r2SCAN+rVV10 run on dimer-reconstructed Si(100)-(2×1) surface with each dimer atom capped by one Cl, etch step (*Si)2(*SiCl)GeCl → the surface without it + GeCl2(g) (GeCl2 leaving, with its neighbour's Cl; Ge in place of the reacting Si atom), in-plane supercell area: 1.18 nm2 (remark: for the first to leave a perfect terrace; other bonds change too) finished: zero-point correction to the reaction energy (to the separated products) = -0.11 eV
HSE06-D3(BJ)//r2SCAN+rVV10 run on SnF4(001), reaction Sn* + 4 F* + 2 CH4(g) → Sn vacancy + SnF2(CH3)2(g) + 2 HF(g) at a top Sn atom (originally bonded to 6 F), 1.65 nm² cell (remark: r2SCAN+rVV10 missed its lab check on which materials etch) finished: overall reaction energy per atom removed = 4.82 eV